DFT results

HgAg2GeS3Se in Cm, indium incorporated on the mercury sublattice, 1 of 4 replaced | PET-MAD-S 1.6 (machine-learned potential) | substitution energy -0.77 eV
Li2CsBr3 in P-4m2, selenium incorporated on the bromine sublattice (4-fold site), 1 of 24 replaced | HSE06 | substitution energy 2.79 eV
VTi2Zr2N5 in R3m, carbon incorporated on the nitrogen sublattice (next to 3 V and 3 Zr), 1 of 20 replaced | GGA-PBEsol | substitution energy 1.39 eV
Ta2Nb2MoSe10 in Cm, Bi substituting for Se (site 8 of 10), 1 in 30 | PET-OMat-S (machine-learned potential) (remark: doubtful: it includes the strain energy of another functional's geometry) | substitution energy 1.84 eV